Calculated properties

Task: estimate the r²SCAN result for a neutral N vacancy defect in Li₅Mo₇N₁₂ [C2/m] (nitrogen chemical potential at its upper limit).
Answer: formation energy 0.81 eV

Q: What does r²SCAN give for the (021) surface of Tb3Pd3Ga8 [Imm2]?
A: The surface formation energy is 1.19 J m-2.

Task: estimate the r²SCAN result for LiAlC [Fddd].
Answer: ρ 2.46 g cm⁻³, formation energy ΔEcp relative to the most competing phases 46 meV/atom and E_coh per atom 4.45 eV/atom

Q: What does r²SCAN give for Hf₂SnO₅ [P2₁/c]?
A: The E_form is -3.18 eV/atom.

Task: estimate the r²SCAN result for the (110) surface plane of YHfAu₆ [P2₁/m].
Answer: work function 4.76 eV

Task: estimate the r²SCAN result for Mo4N5 [P63mc].
Answer: E_form -0.44 eV/atom

Task: estimate the GGA-PBEsol result for the (121̄) surface plane of Zr₃O₃N₂ [P1̄].
Answer: surface formation energy 1.02 J m-2

Q: What does GGA-PBEsol give for Mo₃Cr₂₃Fe₂Zn₂ [Amm2]?
A: The mean atomic volume is 11.7 Å3/atom.

Task: estimate the HSE result for Ba4ThHf3O12 [P4/mnc].
Answer: net spin moment 0.00 μ_B/atom

Q: What does r²SCAN give for Ru₃Si [P4/mmm]?
A: The mean atomic volume is 13.0 Å3/atom.

Task: estimate the r²SCAN+rVV10 result for the (102) surface of CuHg2AlSe4 [I-4].
Answer: surface formation energy 0.47 J m-2

Task: estimate the r²SCAN+rVV10 result for Ba₂NiH₄ [Pnma].
Answer: shear modulus μ 26 GPa and modulus of elasticity 65 GPa

Task: estimate the r²SCAN result for DyPdIn [P6̄2m].
Answer: ρ 9.86 g cm⁻³, formation energy ΔEcp relative to the most competing phases -39 meV/atom and electronic density of states at the Fermi level N(EF) 0.79 per eV per atom

Task: estimate the r²SCAN result for Mn6In2C3 [P42/m].
Answer: mean atomic volume 12.8 Å3/atom

Q: What does HSE06 with spin-orbit coupling give for AgCd₂GaSe₂S₂ [Cm]?
A: The difference between the direct and fundamental band gaps (HSE06+SOC) is 0.00 eV and the HSE06 band gap reduction due to spin-orbit coupling is 0.03 eV.

Q: What does HSE give for VO(AsO₄)·3H₂O [P4̄]?
A: The theoretical VBM–CBM gap is 3.86 eV.